First-principles data

SrCa3Ge2S8 (C2) / PBEsol / hole eff. mass (directional harmonic avg.): 0.844 m0 / mixing enthalpy with respect to Fddd Ca2GeS4 and Fddd Sr2GeS4: 2.117 meV per atom
In4Al2NP5 (Pm), Cd substituting for Al (site 2 of 2), 1 in 4 / optB88-vdW (remark: doubtful: it includes the strain energy of another functional's geometry) / substitution energy E_sub: 2.0 eV
VCr2 (I4/mmm), (001)-oriented surface, 8.6-Å-thick slab / PBEsol / average distance from each atom to its closest neighbor: 2.442 Å / film thickness measured between the outermost atomic centers: 7.067 Å / smallest interatomic separation: 2.439 Å
BaLaRu2Ge2 (P4mm), Pt substituting for Ru (Pt_Ru), 1 in every 8 substituted / AM05 (remark: doubtful: it includes the strain energy of another functional's geometry) / substitution energy E_sub: -0.8 eV
Ag2SiS3 (P21/c), Hg substituting for Ag (Hg_Ag) (4-fold site), 1 in every 8 substituted / HSE06 / theoretical largest E_g near the Fermi energy: 1.363 eV / theoretical HOMO-LUMO gap: 0.000 eV
MgYAlGe2 (P3m1), Li substituting for Mg (Li_Mg), x_Li = 11.1% / HSE06 / DOS within ~0.4 eV of E_F: 0.112 states/eV per atom
Y2RuPt3Ga4 (P-4m2) / r2SCAN / lattice parameter a: 4.261 Å / length of lattice vector c: 10.05 Å
K2LaReN4 (I-4), (100) surface, 15.2 Å film / PBEsol / theoretical min. direct gap: 1.944 eV